Compound & Space group & System & Theory & Remark & Result \\
\hline
Y₂GeSb & Cmcm, #63 & (001) surface, 4.1 Å slab & r2SCAN meta-GGA & - & electron affinity 3.1 eV \\
Ti₂Pt & I4/mmm, #139 & (100) surface, 9.4 Å slab & HSE06 hybrid DFT & - & work function 3.7 eV \\
Heusler-type Mn₃Si & - & Pd atom occupying a Si lattice site (Pd_Si), site fraction 1/8 & SevenNet-l3i5 (machine-learned potential) & doubtful: the cells may differ in a second way, such as a distortion that only some of them made, so their differences needn't come from the stated change & substitution energy 2.3 eV \\
In₃N₂P & P1, #1 & Si atom occupying a N lattice site (Si_N) (site 2 of 4), site fraction 1/16 & HSE06 hybrid DFT & doubtful & substitution energy 1.3 eV \\
Ti8Cd2CuAg & Pmm2 & - & r2SCAN meta-GGA & - & density ρ 6.280 g/cm3; average distance from each atom to its closest neighbor 2.816 Å; length of lattice vector a 2.967 Å; b lattice parameter 11.69 Å; c-axis length 5.941 Å; mean Ag–neighbor distance (12 nearest neighbors) 2.961 Å \\
Pd₂Te₃ & R3̄c, #167 & (101̄1) surface, 5.8 Å slab & HSE06 hybrid DFT & - & computed band gap 0.0 eV \\
SrMgAg & Pnma, #62 & - & PET-MAD-S 1.6 (machine-learned potential) & - & formation energy -0.2 eV per atom \\
Ba₂Mg₃Si₄ & P1̄, #2 & Al atom occupying a Si lattice site (Al_Si) (site 2 of 4), site fraction 1/16 & r2SCAN meta-GGA & - & electronic DOS in a window of about ±0.4 eV centered on the Fermi energy 0.231 states/eV per atom \\
Ti₂RuSi₂ & P4/mbm, #127 & - & DFT (PBEsol) & - & electronic DOS in a window of about ±0.2 eV centered on the Fermi energy 0.646 states/eV per atom; polycrystalline shear modulus in the Voigt-Reuss-Hill approximation 107.3 GPa; Hill-averaged Young's modulus 269.9 GPa; elastic stiffness c11 340.8 GPa; elastic stiffness c12 152.0 GPa; elastic stiffness c13 125.4 GPa \\
ZnCdW₂Se₈ & P2, #3 & - & PET-OMat-S (machine-learned potential) & - & bulk modulus B 46 GPa \\
Na₅AuBrCl₃ & Cm, #8 & - & DFT (PBEsol) & - & E_mix (ref. Na₅AuCl₄ and Na₅AuBr₄, both C2/m) 2.135 meV/atom \\
La4YSe5 & I4/mmm & Cl substituting for Se (next to 6 La), 1 in 25 & DFT-LDA & doubtful: it includes the strain energy of another functional's geometry & substitution energy 0.4 eV \\
Zr₂NiCu & P2₁/m, #11 & (001) surface, 11.9 Å slab & HSE06 hybrid DFT & - & work function 2.9 eV \\
A15 Nb₃Sn & - & Hf atom occupying a Nb lattice site (Hf_Nb), site fraction 1/24 & rVV10 & doubtful: it includes the strain energy of another functional's geometry & substitution energy 0.1 eV \\
Ba₂HgAsSb & P2₁/m, #11 & (100) surface, 15.3 Å slab & vdW-DF3-opt1 & doubtful: it includes the strain energy of another functional's geometry & γ_surf 0.4 J m⁻² \\
Li4ZrTiO6 & C2 & - & SevenNet-l3i5 (machine-learned potential) & - & formation energy -2.7 eV per atom \\
CdHg₂S₃ & Cmc2₁, #36 & - & DFT-LDA & doubtful: it includes the strain energy of another functional's geometry & formation energy -0.4 eV per atom \\
Y₃Ni₂Si₂ & Immm, #71 & (010) surface, 4.1 Å slab & optPBE-vdW & doubtful: it includes the strain energy of another functional's geometry & γ_surf 1.5 J m⁻² \\
ZrPtSSe₃ & Pm, #6 & neutral S-on-Se antisite (S_Se) (site 3 of 3), 24-atom cell, chemical potentials of the pure elements & r2SCAN+D3(BJ) & - & E_form -0.4 eV \\
La₄Ag₃Cu & P4/mmm, #123 & (110) surface, 5.2 Å slab & DFT (PBEsol) & - & γ_surf 0.9 J m⁻² \\
Al6Ge5 & R-3c & As substituting for Ge (6-fold site), 1 in 30 & r2SCAN meta-GGA & - & length of lattice vector a 11.46 Å; c-axis length 11.68 Å; ⟨d⟩ from the doped site to its 6 NNs 2.655 Å; change in cell volume per atom 0.033 % \\
Ti₅CN₄ & I4/mmm, #139 & (110) surface, 4.2 Å slab & HSE06 hybrid DFT & - & electronic DOS in a window of about ±0.2 eV centered on the Fermi energy 0.348 states/eV per atom \\
TaPdCu₄ & F4̄3m, #216 & neutral Pd-on-Ta antisite (Pd_Ta), calculated in a cell of 24 atoms & optB88-vdW & - & electronic DOS in a window of about ±0.4 eV centered on the Fermi energy 0.458 states/eV per atom \\
CaPtH₄ & - & slab cut parallel to the (001) plane, thickness ≈ 10 Å, indices referred to the ordered cell & DFT (PBEsol) & - & length of lattice vector a 3.851 Å; b lattice parameter 4.752 Å; vertical height h between the lowest and highest atoms 9.230 Å \\
HfIr₄Al₃ & P4/mmm, #123 & neutral Al-on-Hf antisite (Al_Hf), 32-atom cell, chemical potentials of the pure elements & r2SCAN+SOC & doubtful: it includes the strain energy of another functional's geometry & E_form 0.6 eV \\
PuPd₂Si₂ & I4/mmm, #139 & - & OFR2 & not the ground state & electronic DOS in a window of about ±0.2 eV centered on the Fermi energy 1.250 states/eV per atom; degree of spin polarisation around E_F 46.15 %; largest local spin magnetic moment μ_spin 4.919 μB \\
HgTl & Pm-3m & (110) surface, 5.3 Å film & vdW-DF & - & electronic DOS in a window of about ±0.2 eV centered on the Fermi energy 0.715 states/eV per atom \\
La₅Ru₂Au & Fmmm, #69 & Ni atom occupying a Ru lattice site (Ni_Ru), site fraction 1/8 & DFT (PBEsol) & - & substitution energy 0.2 eV \\
AgInGeO₄ & I4̄, #82 & - & SevenNet-l3i5 (machine-learned potential) & - & elastic stiffness c44 16.58 GPa; ν_VRH 0.391; polycrystalline P-wave velocity 3.787 km/s; v_t (polycrystal) 1.602 km/s; elastic Debye temperature θ_D 209.2 K \\
YZnRhGe₂ & I4̄m2, #119 & (100) surface, 8.0 Å slab & r2SCAN meta-GGA & - & work function 3.7 eV \\
V₄Pt₅Pd & P4/mmm, #123 & Ir atom occupying a Pt lattice site (Ir_Pt) (site 3 of 3), 20% Ir substitution & SCAN & - & electronic DOS in a window of about ±0.4 eV centered on the Fermi energy 0.774 states/eV per atom \\
KInH & R3̄m, #166 & neutral K vacancy (V_K), 24-atom cell, chemical potentials of the pure elements & HSE06 hybrid DFT & doubtful: it includes the strain energy of another functional's geometry & E_form 0.9 eV \\